DFT results

At the r2SCAN+rVV10 level, a free-standing (100) slab of antipolar orthorhombic (Pbca) ZrO2 with 6 cation layers (hkl in the 10.1 × 5.3 × 5.1 Å cell setting, 1 H2O/27 Å² adsorbed on each face) (remark: not checked against measurements; sensitive to the arrangement of H; the k-mesh can miss a band edge) shows an average ionization potential of the two surfaces of 6.85 eV, an electron affinity E_vac − E_C (avg. of both sides) of 2.58 eV and a calculated VBM–CBM gap (counting any surface states) of 4.27 eV.
According to r2SCAN+rVV10, a freestanding Hf0.5Zr0.5O2 membrane with (001) faces and 6 cation layers, derived from the polar oIII polymorph (Pca2_1) (polar axis c, Hf and Zr in alternate planes, at -3% biaxial strain, with 1 × (OH⁻ added on the positive face and H⁺ added on the negative face) per 25 Å² cell) (remark: the same calculation in HSE06 missed its lab check; sensitive to the arrangement of H; the k-mesh can miss a band edge) has an ionisation energy from the bulk band edge (polarisation's positive face) of 6.67 eV and a bulk-based ionization potential (IP) of the negative polar face of 7.30 eV.
At the one-shot HSE06 on r2SCAN+rVV10 orbitals and geometries level, a free-standing (011) film of 8 cation layers cut from polar orthorhombic (Pca21) HfO2 (polar axis c, with 3 × (O replaced by 2 F) on each face per 37 Å² cell) (remark: not checked against measurements; the k-mesh can miss a band edge) shows an IE (positive polar face) of 9.04 eV, an ionization energy of the negative polar surface of 10.19 eV, a P+ surface electron affinity of 3.20 eV, a depth of the conduction band minimum below the vacuum level of the negative polar face of 4.35 eV and a calculated VBM–CBM gap (counting any surface states) of 5.84 eV.